* T-phase (P42/nmc) Hf$_{0.5}$Zr$_{0.5}$O$_2$ (101) film with 6 layers of metal ions and vacuum on both sides, indexed on a 3.6 × 3.6 × 5.2 Å cell, Hf and Zr in alternate planes, with 2 H2O taken up on each face, doped with 1 Si for Hf per 45 Å² cell, dopants in the second cation layer at the face with the higher vacuum level before doping: PBEsol on r2SCAN+rVV10 geometries (remark: the same calculation in r2SCAN+rVV10 missed its lab check) segregation energy relative to the film center (negative = favorable) -0.323 eV per Si
* T-phase (P42/nmc) ZrO$_2$ (101) film with 6 layers of metal ions and vacuum on both sides, indexed on a 3.6 × 3.6 × 5.2 Å cell, with 2 H2O taken up on each face, doped with 1 Si for Zr per 45 Å² cell, dopants in the second cation layer: PBEsol on r2SCAN+rVV10 geometries (remark: the same calculation in r2SCAN+rVV10 missed its lab check) segregation energy relative to the film center (negative = favorable) -0.600 eV per Si